First-principles data

| crystal | space group | functional | c44 [GPa] | Hill-averaged Poisson ratio | polycrystalline longitudinal elastic wave velocity v_l [km/s] | polycrystalline shear wave velocity [km/s] | Debye temperature from elastic wave velocities [K] |
|---|---|---|---|---|---|---|---|
| PdCo2FeN | P4/mmm, #123 | PET-OMat-S (machine-learned potential) | 67.15 | 0.318 | 5.926 | 3.062 | 457.1 |